First-principles data

Within r2SCAN ΔSCF on r2SCAN+rVV10 geometries, a surface Zr atom (bonded to 6 O, and to O of the adsorbate; 1.6 Å below the adsorbate-free surface's top heavy atom) beside the adsorbed product of the step OH* + MeSO3H → O3SMe* + H2O on hydroxylated monoclinic ZrO2(-111) surface (4.5 bridging OH/nm²) (surface concentration Γ = 0.75 nm⁻²) (remark: its lab check passed, but had no case like this; its calibration, in a metal, may not carry over; the product may have lower forms; less sure for a transition metal in a compound) is found to have a Zr 3d5/2 BE (vs. E_vac of the adsorbate-free surface, one-point calibration to experiment) of 185.85 eV.